crystal & space group & case & theory & distance from the W atom to its nearest neighbour, N (charge +4) [Å] & distance from the W atom to its nearest neighbour, N (charge +3) [Å] & distance from the W atom to its nearest neighbour, N (charge +2) [Å] & distance from the W atom to its nearest neighbour, N (charge +1) [Å] & distance from the W atom to its nearest neighbour, N (charge 0) [Å] & distance from the W atom to its nearest neighbour, C (charge -1) [Å] \\
\hline
Si2CN4 (silicon carbodiimide nitride) & Aea2 & tungsten at an interstitial site & DD-RSH-CAM & 2.07 & 2.02 & 1.97 & 1.98 & 2.01 & 2.09 \\